| Compound | Symmetry | Case | Method | Remark | Result |
|---|---|---|---|---|---|
| metallic silver(001) | - | t_film = 8.3 Å | DFT (LDA) | - | electronic density of states near the Fermi level (within about 0.2 eV) 0.281 states/eV per atom |
| Ti4CN(100) | I-4m2 | t_film = 8.3 Å | DFT (LDA) | - | electronic density of states near the Fermi level (within about 0.2 eV) 0.579 states/eV per atom |
| molybdenum(111) | - | t_film = 6.3 Å | DFT (r2SCAN) | - | electronic density of states near the Fermi level (within about 0.2 eV) 0.997 states/eV per atom |
| barium monosilicide(001) | Cmcm | t_film = 4.1 Å | PBE+D3(BJ) | - | electronic density of states near the Fermi level (within about 0.2 eV) 1.133 states/eV per atom |
| FeNiAs4(11-20) | R-3m | t_film = 8.2 Å | DFT-PBEsol | doubtful | electronic density of states near the Fermi level (within about 0.2 eV) 0.619 states/eV per atom |
| B2 ScRu | - | - | DFT-PBEsol | - | electronic density of states near the Fermi level (within about 0.2 eV) 0.907 states/eV per atom; average band velocity magnitude at EF 5.265 10⁵ m/s |
| MnSb | - | (11-20) film, about 8 Å thick | DFT (r2SCAN) | - | electronic density of states near the Fermi level (within about 0.2 eV) 0.445 states/eV per atom; spin polarization around the Fermi energy 10.14 %; maximum local spin moment 3.778 μB |
| InSn(010) | Cmme | t_film = 4.6 Å | DFT (r2SCAN) | - | electronic density of states near the Fermi level (within about 0.2 eV) 0.619 states/eV per atom |